Computed values

lautite (CuAsS), biaxially strained by -0.5% in the (010) plane
functional: DFT (LDA)
density of states within about 0.4 eV of the Fermi level: 0.110 states/eV per atom
energy relative to the unstrained cell: 0.506 meV/atom
mean in-plane stress, positive in tension: -0.719 GPa

Ti4GeSi7 (space group C2), -1.2% uniaxial strain along [001]
functional: DFT-PBE
density of states within about 0.4 eV of the Fermi level: 0.358 states/eV per atom
energy relative to the unstrained cell: 2.426 meV/atom
uniaxial stress, positive in tension: -4.466 GPa

WMo2ReS8 (space group Pmm2), +1% uniaxial strain parallel to [100]
functional: PBE+D3(BJ)
density of states within about 0.4 eV of the Fermi level: 0.244 states/eV per atom

VSn2NbTe8 (space group P2/m)
functional: DFT (LDA)
density of states within about 0.4 eV of the Fermi level: 0.727 states/eV per atom
spin polarisation near the Fermi level: 17.70 %
largest spin moment on one atom: 1.435 μB